formula  method  electron barrier from the lower sheet into the upper [eV]
bilayer with PtSTe on top of MoTe2  r²SCAN+rVV10 with HSE06 band edges  -0.0483
bilayer with ZrS2 on top of HfS2  r²SCAN+rVV10 with HSE06 band edges  -0.134